With TASK, we obtain for Sn on Ga's site near the interface of amorphous HfO2 on amorphous InGa3Zn2O8 (1.2 Å into the amorphous InGa3Zn2O8 from interface 1) (remark: one site in one model; one charge is only metastable; the glass itself may hold the carrier; includes a wider rearrangement of the stack; the same calculation in HSE06 missed its lab check) a transition level above valence band of amorphous InGa3Zn2O8 (+1/-1) of 3.33 eV.